First-principles data

Ge3NiPt2Zr3 (P3m1) ((11-20) in-plane biaxial strain of +1%) was studied in DFT-r2SCAN, where its volume equals 18.9 Å³ per atom.
Within HISS, CoV7 (Im-3m) is found to have a density of states within about 0.2 eV of the Fermi level of 0.834 states/eV per atom.
AlCaF6In (P312) was studied in DFT-PBEsol, where its formation energy equals -3.19 eV per atom.
ScF3 (Pm-3m) was studied in LDA+SOC, where its theoretical smallest direct gap equals 6.654 eV.
NiSi4TiW2 (Pm) (-1.2% uniaxial deformation along [010]) was studied in PET-OMat-S (machine-learned potential) (remark: doubtful: it relaxed to a cell whose proportions differ from the given one's by over 8%), where its volume equals 13.8 Å³ per atom.
TiAl3-type Pd3In (I4/mmm) (+3% uniaxial strain along [100], other dimensions held) was studied in TASK, where its density of states within about 0.2 eV of the Fermi level equals 0.342 states/eV per atom and its mean Fermi velocity equals 7.586 10⁵ m/s.
Within PET-OMAD-S+D3(BJ) (machine-learned potential), AlAsSiS (P3m1) (remark: doubtful: it relaxed to a cell whose proportions differ from the given one's by over 8%) is found to have a bulk modulus of 41 GPa.
O6ScY3 (R-3) ((10-10) in-plane biaxial strain of +2.25%) was studied in DD-r2SCANH, where its theoretical smallest direct gap equals 6.917 eV.
Within DFT-PBEsol, CeCoSb2 (P4/nmm) (up-up-down-down antiferromagnetic order) is found to have a mean distance to the nearest neighbour of 2.803 Å.
Within HLE17, Cd4Se3Te (P4/mmm) is found to have a theoretical band gap of 0.00 eV.
CrPd6W (Pmm2) was studied in DFT-HSE06 (remark: doubtful: it includes the strain energy of another functional's geometry), where its formation energy equals -0.17 eV per atom.
LiNbTe2 (P63/mmc) was studied in DFT-r2SCAN, where its elastic Debye temperature equals 272.8 K.
Within DFT-r2SCAN, AlAu5P (P4/mmm) is found to have a lowest optical phonon at the zone centre (negative if imaginary) of 31.90 cm⁻¹.
AgAuCeGa2 (P4/nmm) was studied in PBEsol+SOC, where its magnetic moment equals 0.14 μB per atom.
Within DFT-HSE06, CdF3Na (R3c) (+2% uniaxial deformation along [11-20]) is found to have a theoretical band gap of 5.50 eV.
Within DFT-r2SCAN, Hf2Pd2GaBi (P-4m2) is found to have a theoretical band gap of 0.29 eV.
Within DFT-r2SCAN, CoPd2Sn (F-43m) is found to have a volume of 15.5 Å³ per atom.
Within DFT-r2SCAN, Ni2Pt5 (I4/mmm) (+1% uniaxial deformation along [110]) is found to have a density of states within about 0.2 eV of the Fermi level of 1.208 states/eV per atom, a spin polarisation near the Fermi level of -25.87 % and a largest spin moment on one atom of 0.825 μB.
LaTeSe2O (P4/nmm) was studied in DFT-r2SCAN, where its density of states within about 0.2 eV of the Fermi level equals 0.149 states/eV per atom.
ruthenium sesquisilicide (Ru2Si3) (P-3m1) was studied in SCAN, where its density of states within about 0.2 eV of the Fermi level equals 0.503 states/eV per atom.
Al2Fe3Si (P-3m1) (ε_biax = +2% in the (0001) plane, all other strains zero) was studied in DFT-PBEsol, where its mean distance to the nearest neighbour equals 2.416 Å, its shortest distance from Si to its first shell of neighbours equals 2.428 Å and its longest distance from Si to its first shell of neighbours equals 2.445 Å.
Within mBEEF, W3TaS2Se4Te2 (P3m1) (P3m1 order with 4% unlike pairs) (remark: doubtful: it includes the strain energy of another functional's geometry) is found to have a formation energy of -0.46 eV per atom.
Within DFT (LDA), NiAs-type BaO (P63/mmc) (-3% biaxial strain in the (10-10) plane) (remark: doubtful) is found to have a hole mass (harmonic mean over directions) of 0.833 m_e.
Within DFT-r2SCAN, MoNi5 (P-62m) (under an applied pressure of 15 GPa) is found to have a theoretical band gap of 0.00 eV.
Within DFT-r2SCAN, MnNbNi2 (I4/mmm) (120° spiral spin structure) is found to have a magnetic moment of 0.00 μB per atom.
Within GFN1-xTB (tight binding), AlAs5Ga4 (I-4) ((001) in-plane biaxial strain of +0.5%) (remark: without LO-TO splitting) is found to have a highest zone-center phonon of 314 cm⁻¹.
perovskite rubidium calcium hydride ((001) in-plane biaxial strain of +1.6%) was studied in DFT-r2SCAN (remark: doubtful), where its hole mass (harmonic mean over directions) equals 1.764 m_e.
Within DFT-PBEsol, Se4TaV (P2/c) is found to have a magnetic moment of 0.14 μB per atom.
IrNi2Si4V2 (P3m1) (+2% uniaxial deformation along [0001]) was studied in DFT-PBEsol, where its lattice constant a equals 3.800 Å, its lattice constant c equals 10.19 Å, its density equals 6.829 g/cm³, its mean distance to the nearest neighbour equals 2.370 Å, its shortest distance from Ni to its first shell of neighbours equals 2.344 Å and its longest distance from Ni to its first shell of neighbours equals 2.454 Å.
Cd3MgSe6Zn2 (Cm) was studied in PET-OMat-S (machine-learned potential) (remark: without LO-TO splitting), where its highest zone-center phonon equals 274 cm⁻¹.
Within DFT-PBEsol, BaYSe2Cl (P4/mmm) is found to have a theoretical band gap of 1.18 eV.
Within DFT-HSE06, C6CoCs2N6Na (Fm-3m) ((001) in-plane biaxial strain of +2.4%) (remark: doubtful) is found to have a hole mass (harmonic mean over directions) of 4.920 m_e.